HfCl4 adsorbed on a full inhibitor layer of trichloro(propyl)silane (bound by Si(nPr)Cl3 → SiC3H7Cl* + 2 Cl*; 1.3 per nm²), less one molecule per cell, on clean Ru(0001) (in-plane cell area 1.57 nm²) was studied in r²SCAN+rVV10, where its shortest distance from the molecule's Cl to the surface's Ru equals 2.47 Å, its shortest distance from the molecule's Hf to the surface's Ru equals 2.52 Å, its height of the precursor's Hf above the undisturbed layer's top heavy atom equals -1.2 Å and its net Bader charge of the adsorbed molecule equals -0.35 e.